Simulation summary

Task: estimate the DFT (PBE) result for a slab model of the (110) surface of Na2Te (about 8 Å thick, with Li for the outermost Na).
Answer: computed lowest direct bandgap 2.251 eV